zinc-blende GeC (F-43m), +3% biaxial strain in the (001) plane / DFT-LDA / average electron effective mass: 0.34 m_0
BaSr2MgGe2O8 (P-3m1), -1.5% biaxial strain in the (0001) plane / GLLB-SC / average electron effective mass: 0.46 m_0
NaAlSiO4 (P6_3) / DFT (PBEsol) / average electron effective mass: 0.50 m_0
ordered BeI1.25Br0.75 (P1), -1.5% biaxial strain in the (001) plane, other dimensions held / PBE+D3(BJ) (remark: doubtful) / average electron effective mass: 0.88 m_0
La3ScO6 (Cm), on the lattice of La3YO6 / DFT (PBE) / average electron effective mass: 1.94 m_0
GeSi2N4 (Pm) / GFN1-xTB (tight binding) / average electron effective mass: 0.89 m_0
Ba2CaTi3O9 (P4/mmm) / DFT (PBEsol) / average electron effective mass: 0.56 m_0
K3TaNb2O9 (Cmmm), -1% uniaxial strain along [010] / DFT (PBEsol) / average electron effective mass: 0.38 m_0
ordered Hf0.5Ti0.5S3, two-dimensional (2D) nanosheet / DFT (PBEsol) / average electron effective mass: 0.53 m_0
NaHSO4 (sodium hydrogen sulfate) (P2_1/c) / DFT (PBE) / average electron effective mass: 0.56 m_0
SnWO5 (Pm), +2.25% biaxial strain in the (010) plane / r2SCAN meta-GGA (remark: doubtful) / average electron effective mass: 1.26 m_0
Cu4In3ScO8 (P2/m), on the lattice of Cu4In3GaO8 / DFT-LDA / average electron effective mass: 0.48 m_0